ordered Hf0.5Zr0.5O2(110) surface in I41/a, tetragonal, thickness t = 5.4 Å | r²SCAN | calculated band-gap energy 3.34 eV
TaNb2N3, (10-10) film, about 7 Å thick ({11-20} on the underlying hexagonal axes), with P for the outermost N | HSEsol (remark: doubtful: this k-mesh is coarse for a metal) | workfunction 4.19 eV
Bi2 Mg2 Sr1(11-20) surface in P-3m1, trigonal, thickness t = 9.6 Å | PBEsol | valence band maximum below the vacuum level 4.08 eV
YTaC2 in R-3m | PBE | N(E) within ~0.4 eV of EF 0.178 states/eV per atom
N2 Sc1 Y1 in C2/m, monoclinic | SevenNet-0 (machine-learned potential) | formation energy -1.81 eV per atom
Nb1 Si4 Ti1(110) surface in F222, orthorhombic, thickness t = 4.1 Å | PBE | calculated band-gap energy 0.00 eV
hcp indium(0001) surface, thickness t = 10.5 Å | PBEsol | surface energy 0.42 J/m^2; vs lab value: In (I4/mmm): mean surface energy = 0.63 J/m² (generally measured just below melting point)
orthorhombic perovskite strontium zirconate(001) surface in Pnma, orthorhombic, thickness t = 5.8 Å | PBE | E_vac − E_CBM 1.36 eV
InBAl8As6Sb4 in Pm | PW91 (remark: doubtful: it includes the strain energy of another functional's geometry) | formation energy -0.22 eV per atom
Cl1 I1 In8 La6 in I4/m, tetragonal | PBE | N(E) within ~0.4 eV of EF 0.481 states/eV per atom
C3 Ta1 Ti1 V1 in I4mm, tetragonal | PBE (remark: doubtful: it includes the strain energy of another functional's geometry) | formation energy -0.70 eV per atom
Nb in Im-3m, Pb substituting for Nb, 1 in 32 | rev-vdW-DF2 | N(E) within ~0.4 eV of EF 1.269 states/eV per atom
Hf2 S8 Ti1 Zr1 in P2/m, monoclinic, ultrathin sheet, 1L | vdW-DF-C09 | hole effective mass (harmonic mean over directions) 0.218 m_e
SnSi2 in I41/amd | r²SCAN | formation energy 0.15 eV per atom
indium bismuthide(100) surface in P4/nmm, tetragonal, thickness t = 7.5 Å | PBEsol (remark: doubtful: it includes the strain energy of another functional's geometry) | surface energy 0.50 J/m^2
phenacite-type germanium nitride(0001) surface, thickness t = 7.7 Å | PBE | valence band maximum below the vacuum level 5.88 eV
α-TiNI in Pmmn, sheet, 1 layer | LDA | energy of cleavage 0.15 J/m^2
Cu3 Li1(100) surface in I4/mmm, tetragonal, thickness t = 5.5 Å | PBEsol+D3(BJ) (remark: doubtful) | N(E) within ~0.2 eV of EF 0.330 states/eV per atom
indium antimonide(110) surface, thickness t = 7.0 Å | revPBE | valence band maximum below the vacuum level 4.50 eV; vs lab value: ionisation energy = 4.84 eV (single crystal, (110) face, 1x1 surface)
Heusler MnAu2Al | PBE | net spin moment 0.98 μB/atom; vs lab value: saturation moment per atom = 1.05 μB (L21, spontaneous magnetisation at 4.2 or 5 K)
In1 N5 Sb1 Sc5 in P3m1, trigonal, Zn_Sc defect (site 5 of 5), 1 of 15 replaced | PBE | N(E) within ~0.4 eV of EF 0.165 states/eV per atom
carbon(111) surface in Fd-3m, cubic, 4.1 Å slab, dangling bonds saturated with H | PBEsol+D3 | valence band maximum below the vacuum level 4.02 eV
Ruddlesden-Popper barium orthoplumbate(001) surface in I4/mmm, tetragonal, thickness t = 6.6 Å | PBE+D3 | E_vac − E_CBM 2.14 eV
B1 N1 O2 in Pmm2, orthorhombic, ultrathin sheet, 1L | SevenNet-0+D3(BJ) (machine-learned potential) | formation energy -0.75 eV per atom
Bi3 K2 Pb1 in R-3m, rhombohedral | PBEsol | volume per atom 34.9 A^3/atom
ordered Ga0.5Al0.5N(11-20) surface in R3m, rhombohedral, thickness t = 7.8 Å | PBE0@PBE | calculated Eg^dir 3.915 eV
marcasite-type osmium diphosphide | PET-OMAD-S (machine-learned potential) | formation energy -0.59 eV per atom; vs lab value: formation enthalpy = -31.5 kcal/mol (298 K)
Ge6 Nb1 Ta2, film with its surfaces parallel to the (001) planes, ~14 Å slab cut parallel to the {0001} planes of the hexagonal parent structure | PBE | calculated band-gap energy 0.00 eV
C1 Hf1 N2 Zr2 in P3m1, trigonal, V_N (q = 0) defect (next to 6 Zr), 24-atom host supercell | r²SCAN | N(E) within ~0.4 eV of EF 0.276 states/eV per atom
Cu3 Ga1(0001) surface in P63/mmc, hexagonal, thickness t = 8.5 Å | revPBE+D3(BJ) (remark: doubtful: it includes the strain energy of another functional's geometry) | surface energy 2.29 J/m^2
Hf2ZrS6 in C2/m | TPSS | calculated Eg^dir 0.992 eV
Pb4 S1 Se1 Te2 in P-1, triclinic, Se_Pb (q = 0) defect (next to 1 S, 2 Se and 3 Te), 32-atom host supercell | PBE | mean radial shift ⟨Δr⟩ of the defect's first neighbours (negative if inward) 0.017 Å | maximum displacement of a host atom from its unrelaxed position 0.387 Å